Computed values

Formula & Space group & System & Theory & Remark & Result \\
\hline
HgZn2SeTe2 & P2 & - & DFT-r2SCAN & doubtful: two programs disagree under PBEsol & b-axis lattice constant 9.730 Å \\
Ba2PtAu & Amm2 & external pressure of 3 GPa & DFT-r2SCAN & doubtful: two programs disagree under PBEsol & b-axis lattice constant 4.335 Å; distance from Pt to its farthest first-shell neighbor 3.352 Å \\